DFT results

- Pb<sub>3</sub>Zn<sub>2</sub>Se<sub>2</sub>Te<sub>3</sub> (space group R3m): DFT-PBEsol calculated band gap E<sub>g</sub> 0.2 eV
- YScCdAg (space group F-43m): DFT-HSE06 calculated band gap E<sub>g</sub> 0.0 eV
- C (space group R-3m), +2.4% shear strain between [1-100] and [0001]: GFN1-xTB (tight binding) calculated band gap E<sub>g</sub> 0.0 eV [experiment: unstrained C (diamond, Fd-3m): band gap 5.47 eV (300 K)]
- Cu4As (space group I4/m), -2.4% uniaxial strain along [110]: DFT-PBEsol calculated band gap E<sub>g</sub> 0.0 eV